We ran DFT (PBEsol) on Sb substituting for Tc in Ag2TcI6 [R-3] (1 in 4) and found that its density of states within about 0.4 eV of the Fermi level is 0.806 states/eV per atom.
When hexagonal HfZr7N8 [P-6m2, no. 187] is calculated with r2SCAN+SOC, the density of states within about 0.4 eV of the Fermi level is 0.258 states/eV per atom.
We ran HSE06 hybrid DFT on a neutral Cu vacancy in PtCuTe4 [P2/m] (48-atom cell) and found that its density of states within about 0.4 eV of the Fermi level is 0.397 states/eV per atom.
When a Ta_Hf center (site 2 of 2) in rhombohedral HfAs [R3m, no. 160] (1 of 14 replaced) is calculated with DFT (PBEsol), the density of states within about 0.4 eV of the Fermi level is 0.371 states/eV per atom.
When Br substituting for O in Sc9In3O2 [P-3m1] (1 in 4) is calculated with SG4, the density of states within about 0.4 eV of the Fermi level is 0.920 states/eV per atom.
When a N_P[0] center (site 2 of 2) in trigonal B6N3P2As [P3m1, no. 156] (calculated in a cell of 48 atoms) is calculated with r2SCAN meta-GGA, the density of states within about 0.4 eV of the Fermi level is 0.035 states/eV per atom.
We ran r2SCAN meta-GGA on a Pd_Co[0] center in trigonal CoPdNiSi6 [P3m1, no. 156] (calculated in a cell of 36 atoms) and found that its density of states within about 0.4 eV of the Fermi level is 0.207 states/eV per atom.
We ran DFT-LDA on a Va_Mg[0] center (8-fold site) in tetragonal Mg4Y5Ag [P4/mmm, no. 123] (calculated in a cell of 40 atoms) and found that its density of states within about 0.4 eV of the Fermi level is 1.088 states/eV per atom.
When a W_Mo[0] center in tetragonal W4Mo [I4/m, no. 87] (calculated in a cell of 25 atoms) is calculated with rev-vdW-DF2, the density of states within about 0.4 eV of the Fermi level is 0.531 states/eV per atom.
We ran DFT (PBEsol) on an As_Ge center (site 4 of 4) in triclinic Ge4C [P-1, no. 2] (1 of 24 replaced) and found that its density of states within about 0.4 eV of the Fermi level is 0.126 states/eV per atom.
We ran r2SCAN meta-GGA on tetragonal Hf2PdCu2 [P4/mbm, no. 127] and found that its density of states within about 0.4 eV of the Fermi level is 0.707 states/eV per atom.
We ran r2SCAN+SOC on hexagonal Hf4AuGeN2 [P-6m2, no. 187] and found that its density of states within about 0.4 eV of the Fermi level is 0.364 states/eV per atom.
We ran DFT (PBEsol) on orthorhombic Pt4NiCu11 [Fmmm, no. 69] and found that its density of states within about 0.4 eV of the Fermi level is 0.670 states/eV per atom.
We ran DFT-LDA on an Au_Ni center in tetragonal RhNiP [P4/nmm, no. 129] (1 of 8 replaced) and found that its density of states within about 0.4 eV of the Fermi level is 0.260 states/eV per atom.
We ran r2SCAN+rVV10 on triclinic Sc5Ru [P-1, no. 2] and found that its density of states within about 0.4 eV of the Fermi level is 1.086 states/eV per atom.
We ran optB88-vdW on a Se_Br center in cubic Cs2MoBr6 [Fm-3m, no. 225] (1 of 24 replaced) and found that its density of states within about 0.4 eV of the Fermi level is 0.370 states/eV per atom, its spin polarisation near the Fermi level is 98.22 %, its net spin moment of the cell is 7 μB and its largest spin moment on one atom is 1.788 μB.
We ran r2SCAN meta-GGA on a neutral Hf interstitial in Y5Hf3N8 [R-3m] (32-atom cell) and found that its density of states within about 0.4 eV of the Fermi level is 0.209 states/eV per atom.
When tetragonal La2Pt4Ga3Al [P-4m2, no. 115] is calculated with HISS, the density of states within about 0.4 eV of the Fermi level is 0.543 states/eV per atom.
We ran HISS on a Cu_Rh center (site 3 of 3) in trigonal Ru5Rh3Pt2 [P3m1, no. 156] (16.7% Cu doping) and found that its density of states within about 0.4 eV of the Fermi level is 0.764 states/eV per atom.
We ran N12 on BaPd2InAl [Cmme] and found that its density of states within about 0.4 eV of the Fermi level is 0.542 states/eV per atom.
We ran HSE06 hybrid DFT on an As_Ge center (site 1 of 2) in tetragonal SrLaIr4Ge4 [P4/mmm, no. 123] (1 of 16 replaced) and found that its density of states within about 0.4 eV of the Fermi level is 0.291 states/eV per atom.
When Sc substituting for Ti in TiAg4 [C2/m] (1 in 6) is calculated with HSE06 hybrid DFT, the density of states within about 0.4 eV of the Fermi level is 0.382 states/eV per atom.
We ran rev-vdW-DF2 on tetragonal Sr2Rh2GeSi [P4mm, no. 99] and found that its density of states within about 0.4 eV of the Fermi level is 0.524 states/eV per atom.
When orthorhombic CuAl2O4 [Fddd, no. 70] is calculated with optB88-vdW, the density of states within about 0.4 eV of the Fermi level is 0.499 states/eV per atom, the spin polarisation near the Fermi level is -64.19 % and the largest spin moment on one atom is 0.619 μB.
When a neutral Sn interstitial in CuSnSb [P3m1] (27-atom cell) is calculated with r2SCAN+SOC, the density of states within about 0.4 eV of the Fermi level is 0.425 states/eV per atom.
We ran DFT (PBEsol) on a Va_In[0] center in cubic SrLaAuIn [F-43m, no. 216] (calculated in a cell of 32 atoms) and found that its density of states within about 0.4 eV of the Fermi level is 0.658 states/eV per atom.
We ran r2SCAN meta-GGA on Tl substituting for In (site 1 of 2) in Ti2In5 [P4/mbm] (1 in 20) and found that its density of states within about 0.4 eV of the Fermi level is 0.632 states/eV per atom.
We ran DFT-LDA on a Sb_Ge center in monoclinic In2SnGeTe4 [P2/m, no. 10] (1 of 4 replaced) and found that its density of states within about 0.4 eV of the Fermi level is 0.402 states/eV per atom.
When a Va_Sb[0] center (4-fold site) in tetragonal La2ZrRh4Sb3 [P-4m2, no. 115] (calculated in a cell of 30 atoms) is calculated with r2SCAN meta-GGA, the density of states within about 0.4 eV of the Fermi level is 0.692 states/eV per atom.
When hexagonal IrZnIn2 [P63/mmc, no. 194] is calculated with BEEF-vdW, the density of states within about 0.4 eV of the Fermi level is 0.238 states/eV per atom.
We ran DFT (PBEsol) on monoclinic Pb3Cu2In2 [P2/m, no. 10] and found that its density of states within about 0.4 eV of the Fermi level is 0.402 states/eV per atom.
When rhombohedral La4Ga2Al [R-3m, no. 166] is calculated with r2SCAN+rVV10, the density of states within about 0.4 eV of the Fermi level is 0.868 states/eV per atom.